Calculated properties

Task: estimate the DFT (r2SCAN) result for hexagonal Al3HgLiSi3O12 in No. 173.
Answer: net magnetic moment μ 0.00 μB per atom

Q: What does r²SCAN+U give for triclinic PtCu6O8 in No. 2?
A: The net magnetic moment μ is 0.00 μB per atom.

Q: What does r²SCAN+rVV10 give for PbNb2Mo4S12 in Pnnm?
A: The net magnetic moment μ is 0.00 μB per atom.

Q: What does DFT (r2SCAN) give for trigonal Ga5CoO9 in No. 147?
A: The net magnetic moment μ is 0.00 μB per atom.

Task: estimate the hybrid DFT (HSE06) result for orthorhombic GaAsO4 in No. 74.
Answer: net magnetic moment μ 0.00 μB per atom

Task: estimate the r²SCANh result for monoclinic Sn5PbZn12Si6P24 in No. 5.
Answer: net magnetic moment μ 0.00 μB per atom

Task: estimate the r²SCAN+U result for rhombohedral NiLa2GeO6 in No. 148.
Answer: net magnetic moment μ 0.00 μB per atom

Task: estimate the HSEsol result for MgHgSc2S4Cl2 in C2/m.
Answer: net magnetic moment μ 0.00 μB per atom

Task: estimate the DFT (r2SCAN) result for monoclinic Al3MoVSi in No. 5.
Answer: net magnetic moment μ 0.00 μB per atom

Task: estimate the r²SCAN+rVV10 result for tetragonal ordered Mg0.5Zn0.5Te in No. 122.
Answer: net magnetic moment μ 0.00 μB per atom

Task: estimate the r²SCAN+rVV10 result for In4Nb3O6 in P21/m.
Answer: net magnetic moment μ 0.00 μB per atom

Task: estimate the r²SCAN+rVV10 result for monoclinic Ag3CsSe2 in No. 12.
Answer: net magnetic moment μ 0.00 μB per atom

Task: estimate the hybrid DFT (HSE06) result for monoclinic InMg4SbTe4 in No. 8.
Answer: net magnetic moment μ 0.00 μB per atom

Task: estimate the DFT (r2SCAN) result for triclinic Ti7AcRb32O31F in No. 1.
Answer: net magnetic moment μ 0.00 μB per atom

Q: What does DFT (r2SCAN) give for Ba2AlTaO6 in P-3m1?
A: The net magnetic moment μ is 0.00 μB per atom.

Task: estimate the DFT (r2SCAN) result for trigonal Hf4Sc2RbB10O2 in No. 156.
Answer: net magnetic moment μ 0.00 μB per atom